Computed values

Within DFT (r2SCAN), an O atom (bonded to 3 In; 3.17 Å from the defect) at two interstitial H from a split H2 (charge 0; as one H on metal and a hydroxyl; the metals nearest to either H are Zn at 1.6 Å, Zn at 1.7 Å, In at 2.6 Å, Zn at 2.6 Å and In at 2.6 Å) in amorphous In-Zn-O with In:Zn = 2:1 (remark: such values missed their lab check; a learned potential made the glass) is found to have an oxygen-17 quadrupolar coupling C_Q of 2.63 MHz and a ηQ of 0.54.
three-coordinated Ge defect (2 × Ge, 1 × O neighbors) near the interface of Ge(001) with Al2O3 (0.9 Å into the Ge from interface 1, the upper (001) face of Ge against Al2O3, total charge -1, reaction: Ge-H + H in a bond of the channel → bare Ge + H2) was studied in hybrid DFT (HSE06) (remark: one path at one site in one model; not checked against measurements), where its Ea,rev equals 1.60 eV.
An O atom (neighbours Ga at 1.83 Å (which has 4 O), Ga at 1.93 Å (5 O), Ga at 1.97 Å (4 O); 3.03 Å from the defect) at an O vacancy (charge 0; the missing O was bonded to 3 Ga; nearest metals Ga at 1.4 Å, Ga at 1.7 Å, Ga at 2.3 Å, Ga at 3.3 Å and Ga at 3.4 Å) in Ga2O3 in the amorphous state was studied in DFT (r2SCAN) (remark: not checked against measurements; a learned potential made the glass; includes a lasting rearrangement of the glass; with the core hole its sign may differ), where its initial-state contribution to the O 1s binding energy shift from the average over O atoms in the defect-free film equals -0.46 eV and its change in the atom's initial-state O 1s binding energy on introducing the defect equals -0.94 eV.
Within rev-vdW-DF2, an ordered monolayer of the phosphonic acid C6H2F5O3P (R-PO(OH)2 → RPO3H* + ½ H2, R = pentafluorophenyl) on bare RuAl(110) (3.99 molecules per nm², 2 per cell) (remark: r2SCAN+rVV10's magnetism here may be an artefact) is found to have a number of adsorbate–surface bonds averaged over the molecules of 2.5 per molecule, an average O(molecule)–Al(surface) bond distance of 1.94 Å and an average O(molecule)–Ru(surface) bond distance of 2.33 Å.
The vacancy–niobium complex (V_Sn–Nb_Sn) in tetragonal rutile tin(IV) oxide (charge -2, spin 1/2, about C1 symmetry, nucleus: Sn with 6 O at 1.93 to 2.12 Å, 2.1 Å from the atom with the most spin) was studied in r²SCAN on HSE06 geometries, where its Voronoi atomic spin population ρ equals -0.006 electrons.
Randomly placed Sn atoms on Al sites in copper dialuminide (space group I4/mcm) (11.9 per 100 lattice sites, or 18% of the Al sites, atoms at rest, averaged over directions) was studied in r²SCAN + Kubo-Greenwood on PBEsol geometries, where its residual resistivity ρ0 equals 6.2 μΩ·cm and its ρ_res/c (c = defect concentration) equals 0.52 μΩ cm per % of sites.
SiCl* on Si-terminated NiSi2(111) precovered with 15.6 Si*/nm² (1.15 nm² cell) was studied in rev-vdW-DF2 (remark: the surface itself rearranges), where its q_Bader(ads) equals 0.00 e, its work function change upon adsorption, ΔΦ equals -0.06 eV and its top harmonic vibrational frequency of the adsorbed species equals 523 1/cm.
Nb_4 cluster supported on a MoTe2 monolayer (lowest form found, unreacted with the surface) was studied in r²SCAN+rVV10 (remark: this method missed its lab check; rests on an intact structure that is metastable against reacting with the surface), where its cluster binding energy per atom vs. separated adatoms on the surface (positive = bound) equals 1.77 eV, its energy cost of splitting off one atom as an isolated adatom equals 2.73 eV and its energy to split into supported clusters of 2 and 2 atoms equals 4.09 eV.
the reaction Ru(dmbd)(CO)3* → Ru(CO)3* + dmbd* on Ru(10-15) precovered with 5.9 O per nm² (1.69 nm² cell, dmbd: 2,3-dimethylbutadiene) was studied in rev-vdW-DF2 (remark: this method missed its lab check on clean surfaces' barriers; the layer rearranges into a higher form than its reference, and a lower one may exist; the search may have missed a lower arrangement of the layer; a lower path, on which other bonds change too, may exist; the clean surface was searched harder than the layer; DFT didn't follow the whole path; it binds differently on the clean surface), where its transition-state destabilisation relative to the clean surface, both energies referenced to the gas (positive = less stable) equals 2.21 eV.
The aluminum–aluminum complex (Al_Si–Al_Si) in sinoite (disilicon dinitride oxide) (charge 0, spin 1, about C1 symmetry) was studied in hybrid DFT (HSE06), where its net spin magnetization summed over all Al sites equals -0.01 electrons, its net spin magnetization summed over all N sites equals 1.88 electrons, its net spin magnetization summed over all O sites equals 0.12 electrons and its net spin magnetization summed over all Si sites equals 0.00 electrons.
Within harmonic transition-state theory on RPBE//rev-vdW-DF2, the reaction N2H4* → 2 NH2* on Mo(110) precovered with 5.3 Cl per nm² (1.12 nm² cell) (remark: the layer rearranges into a higher form than its reference, and a lower one may exist) is found to have a log10 of the rate constant of the forward reaction in s⁻¹ at 200 °C of 10.9, a log10 of the rate constant of the forward reaction in s⁻¹ at 300 °C of 11.3, a log10 of the rate constant of the forward reaction in s⁻¹ at 400 °C of 11.6 and a log10(k_rev/s⁻¹) at 300 °C, per site at unit coverages of -7.9.
C_O point defect close to the interface of amorphous SiO2 on amorphous InGaZnO4 (1.7 Å into the amorphous InGaZnO4 from interface 1) was studied in DFT (r2SCAN) (remark: one site in one model; one charge is only metastable; includes a wider rearrangement of the stack; an unsure charge correction; the same calculation in HSE06 missed its lab check), where its ε(+4/+3) − E_VBM, a-InGaZnO4 equals 2.87 eV.
The vacancy–tin complex (V_Zn–Sn_In) in indium gallium zinc oxide (space group P2/m) (with its cations ordered, on the In site with 6 O neighbours at a mean 2.19 Å, net spin 1 μB at charge 0 and 0 μB at charge -1) was studied in DD-r²SCAN (remark: one charge is never the lowest (negative U); such values missed their lab check), where its emission linewidth at 0 K for electron capture by the 0 charge state equals 0.49 eV.
Within r²SCAN+rVV10 on r²SCAN geometries, an isolated Co atom dissolved interstitially in an amorphous Si-rich SiN:H dielectric (H atomic fraction 13%) (mean over cells' lowest sites) (remark: not checked against measurements; the glass is a bond-switching model; charge or spin leaves the guest in some cells; an electronic state is unsure; inside a band) is found to have a transition level ε(3+/2+) measured from the VBM of -0.49 eV.
An O atom (bonded to 3 Ga; 3.61 Å from the defect) at an O vacancy holding one H (charge +1; as H on metal; the missing O was bonded to 1 In and 2 Ga; nearest metals Ga at 2.0 Å, In at 2.1 Å, Ga at 3.0 Å, Ga at 3.1 Å and Ga at 3.6 Å) in amorphous In-Ga-O with In:Ga = 1:5 was studied in DFT (r2SCAN) (remark: such values missed their lab check; a learned potential made the glass), where its oxygen-17 quadrupolar coupling C_Q equals 5.49 MHz and its ηQ equals 0.51.
The reaction O-H* + O-SiH(NMe2)2* → (O)2SiH(NMe2)* + HNMe2 (later ligand exchange; following O-H* + SiH(NMe2)3 → O-SiH(NMe2)2* + HNMe2; the grafted Si is bonded to one O of the surface) on monoclinic HfO2(001) bearing 7.6 bridging OH per nm² (hydroxylated) (1.06 nm² cell) was studied in transition-state theory on rev-vdW-DF2//r²SCAN+rVV10 (remark: r2SCAN+rVV10 missed its lab check on barriers; a higher saddle may lie on the way; a lower path may exist; the products lie above the transition state), where its log₁₀(k/s⁻¹) for barrier crossing at 100 °C equals 1.3, its log₁₀(k/s⁻¹) for barrier crossing at 200 °C equals 3.7, its log₁₀(k/s⁻¹) for barrier crossing at 300 °C equals 5.2 and its log₁₀(k/s⁻¹) for barrier crossing at 400 °C equals 6.3.